Simulation summary

At the r²SCAN+U level, monoclinic FeMgCuLaO₆ [Pc] shows an elastic constant (C44) of 59.0 GPa, an elastic constant (C55) of 73.7 GPa, an elastic constant (C66) of 47.7 GPa, an elastic constant (C15) of -38.0 GPa, an elastic constant (C25) of -14.1 GPa and an elastic constant (C35) of -12.6 GPa.
According to r²SCAN, tetragonal Pd₄IrTi₅ [P4/mmm] has an elastic constant (C11) of 298 GPa, an elastic constant (C12) of 81.0 GPa, an elastic constant (C13) of 143 GPa, an elastic constant (C33) of 260 GPa, an elastic constant (C44) of 79.4 GPa and an elastic constant (C66) of 35.0 GPa.
At the r²SCAN level, orthorhombic IrCo₂Mo [Amm2] shows an elastic constant (C11) of 498 GPa, an elastic constant (C12) of 134 GPa, an elastic constant (C13) of 150 GPa, an elastic constant (C22) of 490 GPa, an elastic constant (C23) of 170 GPa and an elastic constant (C33) of 458 GPa.
At the r²SCAN+U level, orthorhombic Mo₃YBa₄O₁₂ [Immm] shows an elastic constant (C11) of 315 GPa, an elastic constant (C12) of 83.5 GPa, an elastic constant (C13) of 80.4 GPa, an elastic constant (C22) of 316 GPa, an elastic constant (C23) of 78.6 GPa and an elastic constant (C33) of 298 GPa.
At the r²SCAN level, cubic InIrTiMg [F4̄3m] shows an elastic constant (C11) of 172 GPa, an elastic constant (C12) of 134 GPa and an elastic constant (C44) of 78.9 GPa.
At the r²SCAN+U level, Ca2MnWO6 [P21/c] shows an elastic constant (C11) of 232 GPa, an elastic constant (C12) of 102 GPa, an elastic constant (C13) of 95.6 GPa, an elastic constant (C22) of 247 GPa, an elastic constant (C23) of 104 GPa and an elastic constant (C33) of 223 GPa.
According to r²SCAN+rVV10, monoclinic C₁₀H₁₀N₄O [Cc] has an elastic constant (C44) of 6.9 GPa, an elastic constant (C55) of 3.3 GPa, an elastic constant (C66) of 5.7 GPa, an elastic constant (C15) of -1.9 GPa, an elastic constant (C25) of 1.3 GPa and an elastic constant (C35) of -3.1 GPa.
At the r²SCAN+rVV10 level, monoclinic CaBaSiS₄ [P2₁/m] (remark: elastically unstable) shows an elastic constant (C46) of -4.4 GPa.
According to r²SCAN+rVV10, C24H20N2O6 [P-1] has an elastic constant (C24) of 1.8 GPa, an elastic constant (C25) of 2.2 GPa, an elastic constant (C26) of 1.7 GPa, an elastic constant (C34) of 2.4 GPa, an elastic constant (C35) of -4.8 GPa and an elastic constant (C36) of -4.5 GPa.
At the r²SCAN level, orthorhombic WHfSi [Pnma] shows an elastic constant (C44) of 145 GPa, an elastic constant (C55) of 119 GPa and an elastic constant (C66) of 166 GPa.
According to r²SCAN+rVV10, orthorhombic VRbSe₂ [Fddd] has an elastic constant (C11) of 58.6 GPa, an elastic constant (C12) of 10.7 GPa, an elastic constant (C13) of 9.3 GPa, an elastic constant (C22) of 24.4 GPa, an elastic constant (C23) of 11.4 GPa and an elastic constant (C33) of 30.1 GPa.
According to r²SCAN+rVV10, monoclinic C₅H₁₂CdCl₃N [Cc] has an elastic constant (C44) of 8.8 GPa, an elastic constant (C55) of 9.7 GPa, an elastic constant (C66) of 11.0 GPa, an elastic constant (C15) of -0.6 GPa, an elastic constant (C25) of -0.5 GPa and an elastic constant (C35) of -4.5 GPa.
At the r²SCAN level, Fe4RhAu [F-43m] shows an elastic constant (C11) of 257 GPa, an elastic constant (C12) of 143 GPa and an elastic constant (C44) of 109 GPa.
According to r²SCAN, monoclinic double perovskite HoSr₂SbO₆ has an elastic constant (C44) of 81.2 GPa, an elastic constant (C55) of 73.8 GPa, an elastic constant (C66) of 93.0 GPa, an elastic constant (C15) of -0.9 GPa, an elastic constant (C25) of 4.9 GPa and an elastic constant (C35) of -5.9 GPa.
At the r²SCAN level, rhombohedral CuAg₃F₆ [R3̄] (remark: elastically unstable) shows an elastic constant (C15) of 4.0 GPa.
According to r²SCAN, dissakisite-(La) (CaLaMgAl₂Si₃O₁₃H) has an elastic constant (C46) of -0.8 GPa.